DFT results

- monoclinic TaNb₃Se₈ (P2/m, no. 10), -1.5% uniaxial strain along [100]: PBEsol V/N 21 Å^3/atom
- orthorhombic tridymite (SiO₂) (C222₁, no. 20), -1% uniaxial strain along [100]: PBE conduction-band effective mass 0.55 m_e; vs experiment: SiO2 (amorphous): electron mass 0.5 m_e (film, tunnelling effective mass, thermally grown thin oxide, Fowler-Nordheim tunnelling)
- bcc Fe (Im3̄m, no. 229): LAK electronic density of states near the Fermi level (within about 0.2 eV) 0.589 states/eV per atom, Fermi velocity averaged over the Fermi surface 5.181 10⁵ m/s, spin polarization ratio near the Fermi energy -65.12 %, highest spin moment of any atom 2.658 μ_B; vs experiment: ordered moment 2.2 μB (for Fe, polarized neutron diffraction)
- HAlO2 (Pnnm): revPBE (remark: doubtful: it includes the strain energy of another functional's geometry) enthalpy of formation -2.1 eV per atom; vs experiment: HAlO2 (boehmite, Cmcm): formation enthalpy -987.4 kJ/mol, or -2.558 eV/atom (298 K)
- tetragonal HfNb₄N₅ (I4/m, no. 87), +3% shear strain between [001] and [100]: PBE calculated band-gap energy 0.0 eV
- Se3O4 (Pmmm): PBE+D3(BJ) electronic density of states near the Fermi level (within about 0.4 eV) 0.175 states/eV per atom
- monoclinic Ge₃Si₂C₃ (Pm, no. 6): PBEsol electronic density of states near the Fermi level (within about 0.2 eV) 0.072 states/eV per atom
- CaCo2O4 (Pnma), -1% uniaxial strain along [100]: PET-OMat-S (machine-learned potential) V/N 10 Å^3/atom